bismuth oxyselenide in I4/mmm, No. 139 by r2SCAN+rVV10 => calculated band gap 0.84 eV
ScHS in P-6m2, No. 187 by HSEsol => calculated band gap 1.56 eV